Simulation summary

Ti₂HfN₃ (P4/nmm), S-on-N substitution (S(N)) (next to 6 Ti), 1 in 24
functional: hybrid DFT (HSE06)
remark: doubtful: it includes the strain energy of another functional's geometry
energy of substitution: 2.08 eV

AuNbZr₆ (C2/m), Ga-on-Au substitution (Ga(Au)), 1 in 4
functional: DFT (r2SCAN)
remark: doubtful
energy of substitution: -0.31 eV

Ga₅RuHf (P4/mmm), Ti-on-Hf substitution (Ti(Hf)), 1 in 4
functional: DFT (PBEsol)
energy of substitution: 0.31 eV

CdCN2 (R-3m), Mo substituting for Cd, 1 in 8
functional: hybrid DFT (HSE06)
remark: doubtful: it includes the strain energy of another functional's geometry
energy of substitution: 1.57 eV

Cd₄BeTe₅ (I4̄), Tl-on-Cd substitution (Tl(Cd)), 1 in 12
functional: mBEEF
remark: doubtful: it includes the strain energy of another functional's geometry
energy of substitution: 1.18 eV

AlNiTa₄ (P4/mcc), Sn-on-Al substitution (Sn(Al)), 1 in 4
functional: DFT (PBEsol)
energy of substitution: 0.66 eV

AlB2-type ScB2 (P6/mmm), C substituting for B, 1 in 16
functional: AM05
remark: doubtful: it includes the strain energy of another functional's geometry
energy of substitution: 0.42 eV

Ta3NbMoS10 (Cm), Se substituting for S (site 7 of 10), 1 in 30
functional: PET-OMAD-S (machine-learned potential)
remark: doubtful: it includes the strain energy of another functional's geometry
energy of substitution: 0.45 eV